Relaxed structures from a DFT study of interstitial C at the threading edge (a-type) dislocation in SiC (P63mc)

They can include metastable forms and reference structures, such as a clean host or a free molecule. Learned potentials proposed many of the starting structures, and made any amorphous part.

The defect in the perfect supercell (C241Si240, charge -2), relaxed in r2SCAN:
481
Lattice="15.3883 -15.992 0 15.3883 15.992 0 0 0 10.0766" pbc="T T T"
Si 7.698 -7.995 0.001
Si 20.015 -7.983 -0.001
Si 6.154 -5.332 0.004
Si 9.23 -5.323 0.001
Si 21.557 -5.324 0.001
Si 24.633 -5.331 0.004
Si 4.599 -2.663 0.002
Si 7.683 -2.662 0.002
Si 10.767 -2.661 0
Si 13.851 -2.662 -0.001
Si 16.935 -2.662 -0.001
Si 20.019 -2.662 0
Si 23.103 -2.662 0.001
Si 26.188 -2.664 0.002
Si 9.226 0 0.001
Si 12.309 -0.001 0.001
Si 15.393 -0.002 0.001
Si 18.477 -0.002 0
Si 21.561 0 0
Si 7.687 2.663 0
Si 10.768 2.659 0.002
Si 13.851 2.658 0.003
Si 16.935 2.658 0.002
Si 20.018 2.659 0.001
Si 9.231 5.322 0.002
Si 12.311 5.318 0.004
Si 15.393 5.316 0.005
Si 18.476 5.317 0.004
Si 21.556 5.321 0.002
Si 7.7 7.997 0.002
Si 10.77 7.977 0.006
Si 13.852 7.974 0.008
Si 16.936 7.973 0.008
Si 20.017 7.976 0.006
Si 12.306 10.625 0.013
Si 15.395 10.63 0.009
Si 18.483 10.623 0.013
Si 13.84 13.245 0.067
Si 16.951 13.243 0.069
C 15.393 15.983 1.82
C 13.848 -13.298 1.861
C 16.938 -13.292 1.874
C 12.314 -10.641 1.88
C 15.394 -10.637 1.877
C 18.472 -10.64 1.885
C 7.701 -7.996 1.89
C 10.774 -7.983 1.886
C 13.853 -7.978 1.883
C 16.934 -7.978 1.884
C 20.013 -7.983 1.888
C 6.16 -5.335 1.893
C 9.234 -5.324 1.89
C 12.313 -5.319 1.887
C 15.393 -5.318 1.886
C 18.474 -5.32 1.887
C 21.553 -5.324 1.89
C 24.628 -5.334 1.893
C 4.618 -2.672 1.893
C 7.692 -2.664 1.891
C 10.771 -2.661 1.889
C 13.852 -2.659 1.888
C 16.934 -2.659 1.888
C 20.016 -2.661 1.889
C 23.095 -2.664 1.89
C 26.17 -2.671 1.893
C 3.074 0.001 1.887
C 6.15 0 1.889
C 9.23 0 1.89
C 12.311 0 1.89
C 15.393 0 1.89
C 18.476 0 1.889
C 21.557 0 1.889
C 24.637 0 1.887
C 27.715 0.003 1.875
C 4.614 2.671 1.885
C 7.691 2.664 1.889
C 10.771 2.661 1.891
C 13.852 2.659 1.892
C 16.934 2.659 1.891
C 20.016 2.66 1.89
C 23.095 2.664 1.887
C 26.172 2.672 1.881
C 6.157 5.335 1.889
C 9.232 5.324 1.891
C 12.311 5.32 1.893
C 15.393 5.319 1.894
C 18.475 5.32 1.893
C 21.555 5.324 1.89
C 24.63 5.335 1.886
C 7.698 7.996 1.891
C 10.771 7.982 1.895
C 13.852 7.979 1.897
C 16.935 7.979 1.897
C 20.016 7.981 1.895
C 12.308 10.641 1.903
C 15.394 10.638 1.899
C 18.48 10.639 1.903
C 13.834 13.29 1.934
C 16.954 13.29 1.938
Si 15.393 -14.221 2.442
Si 13.859 -11.536 2.506
Si 16.928 -11.535 2.516
Si 9.242 -8.881 2.518
Si 12.316 -8.871 2.515
Si 15.393 -8.871 2.513
Si 18.471 -8.872 2.517
Si 21.545 -8.882 2.52
Si 7.697 -6.218 2.522
Si 10.773 -6.21 2.519
Si 13.853 -6.208 2.517
Si 16.934 -6.208 2.517
Si 20.014 -6.21 2.52
Si 23.09 -6.218 2.522
Si 6.151 -3.553 2.525
Si 24.637 -3.552 2.524
Si 9.229 -3.548 2.521
Si 12.311 -3.546 2.519
Si 15.393 -3.546 2.519
Si 18.476 -3.546 2.519
Si 21.558 -3.548 2.521
Si 1.511 -0.886 2.494
Si 4.599 -0.889 2.522
Si 7.683 -0.886 2.521
Si 10.767 -0.885 2.521
Si 13.851 -0.885 2.52
Si 16.935 -0.885 2.52
Si 20.019 -0.886 2.52
Si 23.103 -0.886 2.519
Si 26.188 -0.887 2.516
Si 29.274 -0.886 2.487
Si 3.062 1.78 2.513
Si 6.143 1.777 2.519
Si 9.226 1.776 2.521
Si 12.309 1.775 2.522
Si 15.393 1.775 2.522
Si 18.477 1.775 2.521
Si 21.56 1.776 2.519
Si 24.643 1.777 2.516
Si 27.723 1.78 2.505
Si 4.611 4.446 2.517
Si 7.688 4.439 2.521
Si 10.769 4.437 2.523
Si 13.852 4.436 2.524
Si 16.935 4.436 2.524
Si 20.017 4.437 2.522
Si 23.098 4.439 2.519
Si 26.175 4.446 2.514
Si 9.232 7.101 2.524
Si 12.312 7.098 2.526
Si 15.393 7.097 2.527
Si 18.475 7.097 2.526
Si 21.555 7.1 2.523
Si 10.774 9.761 2.528
Si 13.853 9.761 2.53
Si 16.935 9.76 2.53
Si 20.014 9.76 2.528
Si 12.311 12.424 2.548
Si 15.394 12.423 2.537
Si 18.479 12.423 2.549
C 15.389 -14.141 4.32
C 13.851 -11.509 4.396
C 16.934 -11.514 4.406
C 9.241 -8.879 4.413
C 12.313 -8.859 4.407
C 15.393 -8.856 4.407
C 18.474 -8.861 4.41
C 21.546 -8.879 4.415
C 7.7 -6.219 4.417
C 10.774 -6.205 4.413
C 13.853 -6.2 4.411
C 16.934 -6.2 4.411
C 20.013 -6.205 4.414
C 23.088 -6.219 4.417
C 6.155 -3.557 4.421
C 24.632 -3.556 4.42
C 9.232 -3.547 4.416
C 12.312 -3.542 4.414
C 15.393 -3.541 4.413
C 18.475 -3.542 4.414
C 21.555 -3.547 4.416
C 1.531 -0.904 4.411
C 4.608 -0.893 4.415
C 7.688 -0.887 4.416
C 10.77 -0.884 4.415
C 13.852 -0.882 4.415
C 16.934 -0.883 4.415
C 20.017 -0.884 4.415
C 23.098 -0.887 4.414
C 26.177 -0.891 4.411
C 29.248 -0.905 4.398
C 3.07 1.783 4.409
C 6.148 1.778 4.414
C 9.229 1.776 4.416
C 12.311 1.776 4.416
C 15.393 1.776 4.416
C 18.475 1.776 4.416
C 21.557 1.776 4.414
C 24.637 1.778 4.411
C 27.714 1.784 4.403
C 7.691 4.44 4.415
C 10.77 4.436 4.417
C 13.852 4.435 4.418
C 16.934 4.435 4.418
C 20.016 4.436 4.417
C 23.096 4.44 4.413
C 4.615 4.45 4.413
C 26.171 4.451 4.409
C 9.231 7.1 4.418
C 12.311 7.095 4.42
C 15.393 7.094 4.422
C 18.476 7.095 4.42
C 21.556 7.099 4.417
C 10.77 9.758 4.42
C 13.852 9.754 4.425
C 16.936 9.754 4.426
C 20.018 9.756 4.42
C 12.311 12.418 4.434
C 15.393 12.408 4.426
C 18.479 12.416 4.433
Si 15.386 -15.91 4.944
Si 13.862 -13.293 5.019
Si 16.92 -13.303 5.035
Si 12.318 -10.638 5.031
Si 15.394 -10.638 5.031
Si 18.467 -10.641 5.037
Si 7.703 -7.996 5.04
Si 10.776 -7.982 5.036
Si 13.854 -7.979 5.033
Si 16.933 -7.979 5.034
Si 20.011 -7.983 5.038
Si 6.158 -5.332 5.043
Si 9.233 -5.323 5.039
Si 12.313 -5.319 5.037
Si 15.394 -5.318 5.036
Si 18.474 -5.32 5.037
Si 21.554 -5.323 5.039
Si 24.629 -5.332 5.043
Si 7.687 -2.662 5.042
Si 10.769 -2.66 5.039
Si 13.852 -2.658 5.038
Si 16.935 -2.659 5.038
Si 20.018 -2.66 5.038
Si 23.1 -2.662 5.04
Si 3.052 -0.001 5.04
Si 6.137 -0.002 5.039
Si 9.224 0 5.039
Si 12.309 0.001 5.039
Si 15.393 0.001 5.039
Si 18.477 0.001 5.039
Si 21.562 0 5.038
Si 24.647 -0.001 5.035
Si 27.734 -0.002 5.033
Si 4.601 2.666 5.039
Si 7.683 2.662 5.039
Si 10.767 2.661 5.04
Si 13.851 2.661 5.041
Si 16.935 2.661 5.041
Si 20.019 2.661 5.039
Si 23.102 2.662 5.037
Si 26.183 2.668 5.034
Si 6.15 5.332 5.039
Si 9.228 5.324 5.041
Si 12.31 5.322 5.043
Si 15.393 5.322 5.043
Si 18.477 5.322 5.042
Si 21.558 5.324 5.04
Si 24.635 5.333 5.036
Si 7.696 7.996 5.04
Si 10.77 7.985 5.044
Si 13.851 7.983 5.047
Si 16.936 7.983 5.047
Si 20.017 7.984 5.043
Si 13.867 13.314 5.048
Si 16.923 13.308 5.049
Si 4.608 -2.666 5.054
Si 26.179 -2.666 5.05
Si 12.311 10.645 5.05
Si 15.394 10.643 5.055
Si 18.478 10.644 5.051
C 15.356 -15.485 6.68
C 13.804 -13.191 6.901
C 16.973 -13.226 6.918
C 12.294 -10.6 6.917
C 15.393 -10.614 6.917
C 18.49 -10.608 6.922
C 7.7 -7.995 6.928
C 10.767 -7.968 6.924
C 13.851 -7.967 6.922
C 16.936 -7.968 6.922
C 20.019 -7.971 6.926
C 6.16 -5.336 6.932
C 9.231 -5.319 6.928
C 12.311 -5.315 6.925
C 15.393 -5.314 6.925
C 18.476 -5.315 6.926
C 21.556 -5.32 6.928
C 24.629 -5.335 6.932
C 4.6 -2.669 6.942
C 7.686 -2.662 6.93
C 10.769 -2.658 6.928
C 13.852 -2.657 6.927
C 16.935 -2.657 6.927
C 20.018 -2.659 6.927
C 23.101 -2.661 6.929
C 26.187 -2.667 6.938
C 3.059 -0.004 6.914
C 6.144 0 6.927
C 9.227 0 6.928
C 12.31 0 6.928
C 15.393 0 6.928
C 18.476 0 6.928
C 21.559 0 6.927
C 24.641 0.001 6.924
C 27.726 -0.002 6.916
C 4.617 2.677 6.926
C 7.691 2.663 6.927
C 10.77 2.659 6.929
C 13.852 2.658 6.93
C 16.934 2.657 6.929
C 20.016 2.659 6.928
C 23.094 2.663 6.925
C 26.167 2.678 6.921
C 6.16 5.338 6.927
C 9.231 5.321 6.929
C 12.31 5.315 6.931
C 15.393 5.313 6.932
C 18.476 5.314 6.931
C 21.556 5.319 6.928
C 24.626 5.338 6.925
C 7.699 7.997 6.929
C 10.767 7.971 6.932
C 13.849 7.966 6.935
C 16.938 7.965 6.936
C 20.023 7.967 6.931
C 12.295 10.606 6.934
C 15.393 10.605 6.944
C 18.499 10.595 6.934
C 13.835 13.215 6.927
C 16.967 13.181 6.92
Si 12.298 -12.371 7.546
Si 15.399 -12.402 7.54
Si 13.851 -9.748 7.549
Si 16.936 -9.748 7.549
Si 1.531 0.932 7.548
Si 29.22 1.012 7.507
Si 18.478 -12.386 7.551
Si 10.768 -9.743 7.554
Si 20.016 -9.747 7.556
Si 9.231 -7.094 7.558
Si 12.311 -7.092 7.555
Si 15.394 -7.092 7.553
Si 18.476 -7.093 7.555
Si 21.555 -7.095 7.559
Si 4.614 -4.45 7.564
Si 7.689 -4.437 7.56
Si 10.77 -4.434 7.558
Si 13.852 -4.434 7.556
Si 16.935 -4.434 7.556
Si 20.017 -4.435 7.558
Si 23.098 -4.437 7.56
Si 26.174 -4.448 7.563
Si 3.017 -1.78 7.573
Si 6.134 -1.777 7.561
Si 9.223 -1.775 7.559
Si 12.309 -1.775 7.558
Si 15.393 -1.775 7.558
Si 18.478 -1.775 7.558
Si 21.563 -1.775 7.559
Si 24.652 -1.776 7.56
Si 27.761 -1.779 7.572
Si 4.588 0.888 7.552
Si 7.679 0.886 7.558
Si 10.766 0.884 7.559
Si 13.851 0.884 7.56
Si 16.935 0.884 7.559
Si 20.02 0.884 7.559
Si 23.105 0.886 7.556
Si 26.192 0.889 7.552
Si 9.226 3.546 7.559
Si 12.309 3.543 7.561
Si 15.393 3.542 7.561
Si 18.477 3.542 7.561
Si 21.559 3.545 7.558
Si 6.149 3.555 7.557
Si 24.635 3.556 7.554
Si 7.695 6.218 7.559
Si 10.768 6.202 7.562
Si 13.851 6.199 7.564
Si 16.935 6.198 7.564
Si 20.02 6.2 7.562
Si 23.091 6.218 7.558
Si 12.304 8.85 7.567
Si 15.393 8.847 7.569
Si 18.486 8.844 7.567
Si 9.239 8.88 7.562
Si 21.548 8.879 7.561
Si 13.829 11.475 7.568
Si 16.965 11.459 7.567
Si 15.414 13.846 7.72
C 15.514 15.54 7.783
C 12.301 -12.397 9.439
C 15.394 -12.406 9.441
C 18.488 -12.394 9.445
C 10.768 -9.75 9.449
C 13.851 -9.749 9.444
C 16.936 -9.749 9.445
C 12.311 -7.093 9.45
C 15.393 -7.092 9.449
C 4.619 0.891 9.448
C 26.169 0.892 9.446
C 29.2 0.964 9.409
C 24.627 3.559 9.449
C 20.019 -9.749 9.451
C 9.232 -7.097 9.453
C 18.476 -7.093 9.45
C 21.555 -7.097 9.453
C 4.617 -4.453 9.46
C 26.17 -4.452 9.459
C 7.693 -4.44 9.455
C 10.771 -4.435 9.453
C 13.852 -4.434 9.451
C 16.934 -4.434 9.451
C 20.016 -4.436 9.453
C 23.095 -4.439 9.455
C 3.053 -1.785 9.469
C 6.148 -1.777 9.456
C 9.229 -1.776 9.454
C 12.311 -1.776 9.453
C 15.393 -1.776 9.453
C 18.476 -1.776 9.453
C 21.558 -1.776 9.453
C 24.64 -1.777 9.455
C 27.733 -1.787 9.466
C 7.692 0.887 9.454
C 10.771 0.884 9.454
C 13.852 0.882 9.454
C 16.934 0.882 9.454
C 20.016 0.883 9.453
C 23.095 0.887 9.451
C 1.601 0.983 9.454
C 9.232 3.547 9.454
C 12.312 3.541 9.456
C 15.393 3.54 9.456
C 18.475 3.541 9.455
C 21.554 3.546 9.453
C 6.159 3.559 9.452
C 7.7 6.22 9.454
C 10.771 6.201 9.457
C 13.852 6.196 9.459
C 16.935 6.196 9.459
C 20.016 6.2 9.456
C 23.087 6.22 9.453
C 12.306 8.848 9.462
C 15.394 8.846 9.463
C 18.482 8.845 9.462
C 9.24 8.88 9.457
C 21.547 8.879 9.457
C 13.832 11.478 9.465
C 16.957 11.474 9.466
C 15.396 13.955 9.604
Si 15.407 15.909 9.667
Si 13.849 -13.301 10.058
Si 16.944 -13.29 10.074
Si 12.311 -10.641 10.069
Si 15.393 -10.646 10.064
Si 18.477 -10.64 10.072
Si 10.771 -7.983 10.075
Si 13.853 -7.983 10.071
Si 16.934 -7.984 10.072
Si 12.311 -5.322 10.075
Si 15.393 -5.322 10.074
Si 18.476 -5.322 10.075
Si 3.053 0.021 10.072
Si 6.142 0.003 10.075
Si 24.645 0.003 10.073
Si 27.738 0.019 10.06
Si 4.608 2.672 10.07
Si 23.099 2.663 10.075
Si 26.178 2.672 10.066
Si 6.156 5.335 10.075
Si 24.63 5.335 10.073

The defect in the perfect supercell (C241Si240, charge -2), relaxed in r2SCAN:
481
Lattice="15.3883 -15.992 0 15.3883 15.992 0 0 0 10.0766" pbc="T T T"
Si 21.543 -5.328 0
Si 24.618 -5.333 0.004
Si 20 -2.664 0
Si 23.075 -2.664 0.004
Si 26.15 -2.669 0.013
Si 18.461 0.003 -0.001
Si 21.534 0.003 0.002
Si 24.608 0.001 0.008
Si 27.697 -0.013 0.006
Si 20.003 2.67 0
Si 23.082 2.667 0.002
Si 26.166 2.659 0.008
Si 15.391 5.335 -0.001
Si 18.466 5.337 -0.001
Si 10.771 7.99 0.001
Si 13.851 7.998 0.002
Si 16.925 8.005 0
Si 12.304 10.65 0.009
Si 15.385 10.672 0.013
Si 13.832 13.328 0.007
C 0.419 0.288 1.639
C 13.857 -13.343 1.874
C 17.017 -13.215 1.859
C 12.316 -10.668 1.882
C 15.396 -10.654 1.879
C 18.502 -10.614 1.876
C 7.696 -7.997 1.886
C 10.774 -8 1.885
C 13.85 -7.996 1.883
C 16.93 -7.989 1.883
C 20.016 -7.977 1.883
C 6.157 -5.33 1.885
C 9.236 -5.333 1.885
C 12.311 -5.332 1.884
C 15.386 -5.33 1.885
C 18.462 -5.327 1.886
C 21.538 -5.326 1.888
C 24.605 -5.343 1.893
C 4.627 -2.661 1.884
C 7.704 -2.666 1.884
C 10.777 -2.667 1.885
C 13.85 -2.666 1.886
C 16.922 -2.664 1.887
C 19.993 -2.663 1.889
C 23.059 -2.667 1.893
C 26.117 -2.687 1.901
C 3.183 0.01 1.877
C 6.208 0.004 1.88
C 9.258 0 1.883
C 12.321 0 1.885
C 15.389 0.001 1.887
C 18.456 0.003 1.888
C 21.519 0.002 1.89
C 24.566 -0.002 1.892
C 27.596 -0.034 1.886
C 4.652 2.684 1.876
C 7.715 2.668 1.881
C 10.783 2.665 1.885
C 13.855 2.666 1.887
C 16.927 2.669 1.888
C 20.001 2.67 1.889
C 23.077 2.667 1.89
C 26.168 2.652 1.896
C 6.171 5.34 1.881
C 9.238 5.325 1.885
C 12.315 5.328 1.887
C 15.391 5.333 1.888
C 18.466 5.336 1.888
C 21.543 5.334 1.888
C 24.625 5.326 1.888
C 7.694 7.995 1.887
C 10.761 7.975 1.889
C 13.848 7.993 1.89
C 16.925 8.004 1.889
C 20.004 8.002 1.887
C 12.274 10.607 1.892
C 15.378 10.677 1.9
C 18.462 10.671 1.886
C 13.744 13.226 1.878
C 16.915 13.342 1.872
Si 15.482 -14.13 2.464
Si 13.859 -11.569 2.51
Si 16.971 -11.501 2.504
Si 9.235 -8.889 2.517
Si 12.314 -8.894 2.514
Si 15.39 -8.888 2.512
Si 18.481 -8.864 2.513
Si 21.547 -8.881 2.515
Si 7.693 -6.218 2.516
Si 10.772 -6.224 2.515
Si 13.849 -6.223 2.515
Si 16.925 -6.219 2.515
Si 20.005 -6.212 2.518
Si 23.074 -6.223 2.521
Si 9.235 -3.555 2.515
Si 12.311 -3.557 2.516
Si 15.386 -3.556 2.517
Si 18.459 -3.553 2.518
Si 21.532 -3.553 2.521
Si 24.595 -3.565 2.527
Si 6.154 -3.548 2.515
Si 1.567 -0.858 2.508
Si 4.663 -0.874 2.509
Si 7.718 -0.886 2.514
Si 10.783 -0.889 2.515
Si 13.853 -0.889 2.517
Si 16.923 -0.888 2.518
Si 19.991 -0.887 2.521
Si 23.051 -0.889 2.525
Si 26.086 -0.899 2.526
Si 27.724 1.732 2.53
Si 3.108 1.786 2.498
Si 6.174 1.779 2.508
Si 9.244 1.776 2.514
Si 12.317 1.777 2.516
Si 15.39 1.779 2.518
Si 18.464 1.78 2.519
Si 21.54 1.779 2.521
Si 24.62 1.773 2.522
Si 7.701 4.44 2.513
Si 10.776 4.441 2.517
Si 13.853 4.445 2.518
Si 16.928 4.447 2.519
Si 20.004 4.448 2.519
Si 23.084 4.443 2.519
Si 26.169 4.427 2.518
Si 4.63 4.452 2.508
Si 9.228 7.097 2.518
Si 12.31 7.106 2.52
Si 15.389 7.114 2.519
Si 18.463 7.118 2.518
Si 21.542 7.112 2.518
Si 10.75 9.744 2.525
Si 13.844 9.776 2.523
Si 16.917 9.793 2.52
Si 19.998 9.784 2.516
Si 12.252 12.367 2.525
Si 15.356 12.493 2.531
Si 18.451 12.462 2.51
Si 28.93 -1.089 2.678
C 15.063 15.654 2.742
C 15.428 -14.141 4.366
C 13.85 -11.548 4.404
C 16.95 -11.518 4.397
C 9.234 -8.887 4.412
C 12.311 -8.886 4.409
C 15.39 -8.88 4.407
C 18.474 -8.868 4.407
C 21.544 -8.882 4.41
C 7.696 -6.22 4.411
C 10.773 -6.221 4.41
C 13.849 -6.22 4.41
C 16.925 -6.216 4.41
C 20.002 -6.213 4.412
C 23.071 -6.224 4.415
C 6.163 -3.554 4.41
C 9.239 -3.556 4.41
C 12.313 -3.556 4.411
C 15.386 -3.554 4.411
C 18.459 -3.552 4.413
C 21.529 -3.554 4.416
C 24.593 -3.567 4.421
C 1.649 -0.893 4.414
C 4.662 -0.886 4.403
C 7.719 -0.889 4.409
C 10.784 -0.89 4.41
C 13.853 -0.889 4.412
C 16.922 -0.888 4.413
C 19.989 -0.888 4.415
C 23.048 -0.891 4.42
C 26.088 -0.9 4.423
C 3.101 1.788 4.399
C 6.173 1.779 4.404
C 9.245 1.776 4.409
C 12.318 1.776 4.411
C 15.39 1.778 4.413
C 18.463 1.779 4.414
C 21.537 1.779 4.416
C 24.613 1.774 4.418
C 27.703 1.751 4.424
C 7.7 4.441 4.408
C 10.776 4.441 4.412
C 13.853 4.443 4.413
C 16.928 4.445 4.414
C 20.003 4.446 4.414
C 23.081 4.443 4.414
C 26.162 4.436 4.413
C 4.628 4.452 4.404
C 9.227 7.098 4.413
C 12.309 7.104 4.415
C 15.389 7.109 4.415
C 18.465 7.112 4.414
C 21.543 7.109 4.413
C 10.749 9.747 4.42
C 13.842 9.77 4.419
C 16.923 9.78 4.415
C 20.005 9.775 4.412
C 12.261 12.381 4.424
C 18.469 12.437 4.407
C 15.368 12.459 4.428
C 29.014 -1.019 4.563
Si 30.712 -0.054 4.627
Si 13.88 -13.344 5.018
Si 16.942 -13.311 5.016
Si 12.319 -10.67 5.031
Si 15.397 -10.667 5.024
Si 18.476 -10.65 5.027
Si 7.696 -7.996 5.035
Si 10.775 -8 5.034
Si 13.852 -8.001 5.032
Si 16.929 -7.997 5.031
Si 20.007 -7.99 5.034
Si 6.155 -5.326 5.034
Si 9.234 -5.332 5.034
Si 12.311 -5.334 5.034
Si 15.387 -5.333 5.034
Si 18.462 -5.33 5.035
Si 21.537 -5.33 5.039
Si 24.609 -5.339 5.042
Si 4.617 -2.655 5.027
Si 7.698 -2.664 5.032
Si 10.775 -2.667 5.034
Si 13.849 -2.667 5.035
Si 16.923 -2.666 5.036
Si 19.996 -2.665 5.039
Si 23.067 -2.667 5.043
Si 26.137 -2.677 5.043
Si 3.114 0.004 5.033
Si 6.175 0 5.03
Si 9.245 -0.001 5.034
Si 12.316 -0.001 5.035
Si 15.388 0.001 5.036
Si 18.459 0.002 5.038
Si 21.527 0.001 5.041
Si 24.587 -0.004 5.047
Si 4.625 2.668 5.023
Si 7.7 2.664 5.031
Si 10.777 2.665 5.034
Si 13.853 2.667 5.036
Si 16.928 2.669 5.037
Si 20.003 2.669 5.038
Si 23.083 2.666 5.039
Si 26.171 2.652 5.036
Si 6.158 5.331 5.031
Si 9.232 5.325 5.035
Si 12.313 5.331 5.037
Si 15.39 5.336 5.037
Si 18.466 5.338 5.037
Si 21.545 5.334 5.037
Si 24.627 5.325 5.036
Si 7.691 7.993 5.037
Si 10.763 7.983 5.041
Si 13.849 8 5.039
Si 16.925 8.008 5.037
Si 20.005 8.003 5.036
Si 12.287 10.634 5.048
Si 15.382 10.681 5.037
Si 18.464 10.674 5.033
Si 16.933 13.361 5.03
Si 27.621 -0.024 5.102
Si 13.789 13.27 5.104
C 13.856 -13.331 6.91
C 16.945 -13.307 6.896
C 12.313 -10.665 6.921
C 15.394 -10.661 6.916
C 18.478 -10.651 6.916
C 7.694 -7.995 6.924
C 10.773 -7.998 6.923
C 13.851 -7.998 6.921
C 16.929 -7.994 6.921
C 20.009 -7.99 6.923
C 6.156 -5.328 6.923
C 9.234 -5.332 6.923
C 12.311 -5.332 6.923
C 15.387 -5.331 6.923
C 18.464 -5.329 6.925
C 21.54 -5.328 6.927
C 24.614 -5.335 6.931
C 4.62 -2.661 6.92
C 7.699 -2.664 6.922
C 10.775 -2.666 6.923
C 13.85 -2.666 6.924
C 16.924 -2.665 6.925
C 19.997 -2.664 6.927
C 23.071 -2.665 6.931
C 26.145 -2.672 6.934
C 3.109 0.009 6.91
C 6.173 0.004 6.92
C 9.245 0 6.922
C 12.317 0 6.924
C 15.389 0.001 6.925
C 18.46 0.002 6.927
C 21.53 0.003 6.93
C 24.602 0.002 6.938
C 30.769 -0.003 6.855
C 4.634 2.673 6.912
C 7.706 2.666 6.92
C 10.78 2.665 6.923
C 13.854 2.666 6.925
C 16.927 2.668 6.926
C 20.001 2.669 6.927
C 23.078 2.668 6.929
C 26.156 2.663 6.927
C 6.164 5.335 6.919
C 9.237 5.328 6.924
C 12.314 5.329 6.926
C 15.39 5.332 6.926
C 18.466 5.334 6.926
C 21.543 5.334 6.926
C 24.621 5.33 6.925
C 7.695 7.996 6.925
C 10.768 7.987 6.929
C 13.849 7.994 6.929
C 16.927 7.999 6.927
C 20.004 8 6.925
C 12.301 10.646 6.938
C 15.384 10.661 6.928
C 18.464 10.667 6.924
C 16.926 13.333 6.922
C 27.659 0.003 6.969
C 13.832 13.291 6.973
Si 15.399 -12.451 7.54
Si 18.477 -12.437 7.541
Si 16.932 -9.778 7.548
Si 3.072 -1.761 7.548
Si 1.533 0.885 7.477
Si 29.256 0.865 7.522
Si 6.163 3.555 7.549
Si 15.377 14.245 7.529
Si 12.322 -12.453 7.55
Si 10.778 -9.78 7.554
Si 13.855 -9.782 7.55
Si 20.011 -9.77 7.551
Si 9.235 -7.109 7.554
Si 12.313 -7.112 7.553
Si 15.389 -7.112 7.553
Si 18.467 -7.109 7.553
Si 21.545 -7.106 7.556
Si 4.612 -4.432 7.553
Si 7.693 -4.44 7.554
Si 10.772 -4.444 7.554
Si 13.849 -4.445 7.554
Si 16.925 -4.443 7.555
Si 20.002 -4.442 7.557
Si 23.079 -4.441 7.561
Si 26.156 -4.446 7.565
Si 6.154 -1.771 7.552
Si 9.234 -1.776 7.553
Si 12.312 -1.778 7.554
Si 15.387 -1.777 7.556
Si 18.462 -1.775 7.557
Si 21.537 -1.775 7.56
Si 24.614 -1.776 7.565
Si 27.69 -1.781 7.572
Si 4.625 0.895 7.552
Si 7.702 0.889 7.552
Si 10.777 0.889 7.554
Si 13.851 0.89 7.556
Si 16.925 0.892 7.557
Si 19.999 0.892 7.559
Si 23.073 0.89 7.563
Si 26.147 0.891 7.583
Si 9.238 3.552 7.553
Si 12.314 3.555 7.556
Si 15.39 3.558 7.557
Si 18.466 3.559 7.557
Si 21.544 3.557 7.558
Si 24.626 3.551 7.559
Si 7.698 6.219 7.554
Si 10.773 6.215 7.557
Si 13.851 6.222 7.558
Si 16.928 6.227 7.558
Si 20.005 6.225 7.557
Si 23.085 6.22 7.556
Si 9.232 8.882 7.559
Si 12.307 8.878 7.563
Si 15.388 8.893 7.56
Si 18.464 8.896 7.556
Si 21.543 8.889 7.555
Si 13.845 11.537 7.584
Si 16.92 11.567 7.557
C 12.313 -12.445 9.445
C 15.398 -12.441 9.438
C 18.497 -12.416 9.431
C 10.774 -9.776 9.449
C 13.854 -9.776 9.445
C 16.935 -9.771 9.444
C 20.021 -9.76 9.443
C 9.235 -7.108 9.449
C 12.312 -7.109 9.448
C 15.39 -7.108 9.448
C 18.468 -7.105 9.448
C 21.549 -7.102 9.45
C 4.616 -4.436 9.449
C 7.696 -4.441 9.449
C 10.773 -4.443 9.449
C 13.849 -4.443 9.449
C 16.925 -4.441 9.45
C 3.079 -1.766 9.444
C 6.161 -1.773 9.447
C 9.239 -1.776 9.448
C 12.313 -1.777 9.449
C 1.601 0.928 9.355
C 4.647 0.9 9.441
C 7.714 0.892 9.445
C 10.783 0.889 9.448
C 13.853 0.89 9.45
C 29.228 0.879 9.432
C 6.176 3.562 9.443
C 9.245 3.554 9.447
C 12.318 3.554 9.45
C 7.704 6.222 9.448
C 21.544 8.887 9.45
C 16.92 11.557 9.45
C 15.372 14.22 9.445
C 20.002 -4.44 9.452
C 23.078 -4.441 9.455
C 26.152 -4.449 9.46
C 15.387 -1.776 9.45
C 18.46 -1.774 9.452
C 21.534 -1.774 9.455
C 24.608 -1.778 9.46
C 27.677 -1.787 9.46
C 16.924 0.892 9.451
C 19.996 0.893 9.453
C 23.067 0.891 9.455
C 26.142 0.888 9.469
C 15.391 3.556 9.451
C 18.465 3.558 9.452
C 21.54 3.557 9.453
C 24.62 3.552 9.455
C 10.776 6.214 9.451
C 13.852 6.218 9.452
C 16.928 6.223 9.453
C 20.005 6.224 9.452
C 23.083 6.22 9.451
C 9.233 8.882 9.453
C 12.306 8.873 9.455
C 15.387 8.887 9.456
C 18.465 8.891 9.451
C 13.839 11.534 9.467
Si 0.068 0.048 9.98
Si 13.861 -13.35 10.067
Si 16.959 -13.317 10.053
Si 12.317 -10.674 10.07
Si 15.396 -10.673 10.068
Si 18.483 -10.653 10.067
Si 7.694 -7.995 10.074
Si 10.773 -8.002 10.072
Si 13.851 -8.004 10.07
Si 16.93 -8 10.071
Si 20.012 -7.991 10.072
Si 6.15 -5.324 10.073
Si 9.232 -5.331 10.072
Si 12.31 -5.334 10.072
Si 15.387 -5.334 10.072
Si 18.465 -5.331 10.074
Si 4.609 -2.652 10.073
Si 7.693 -2.662 10.072
Si 10.772 -2.666 10.073
Si 13.849 -2.667 10.073
Si 16.924 -2.666 10.075
Si 3.092 0.019 10.071
Si 6.169 0.008 10.072
Si 9.242 0.002 10.072
Si 12.315 0 10.073
Si 15.388 0.001 10.074
Si 4.633 2.672 10.066
Si 7.705 2.667 10.07
Si 10.779 2.666 10.073
Si 13.853 2.667 10.074
Si 16.928 2.669 10.075
Si 6.165 5.334 10.07
Si 9.238 5.329 10.073
Si 12.315 5.331 10.075
Si 21.544 5.335 10.075
Si 24.625 5.327 10.075
Si 7.697 7.996 10.075
Si 20.002 8.004 10.074
Si 18.457 10.676 10.074
Si 16.914 13.351 10.074
